tetragonal CsRbFCl (P4mm), uniaxially strained by +0.5% along [110] by r2SCAN -> calculated bandgap energy 5.34 eV
tetragonal Li2SrTa2S7 (I4/mmm) by PBEsol -> calculated bandgap energy 0.00 eV
orthorhombic IrNi5Cu2Al8 (Cmmm) by r2SCAN -> calculated bandgap energy 0.00 eV
tetragonal TiWRu2 (P4/mmm) by AM05 -> calculated bandgap energy 0.00 eV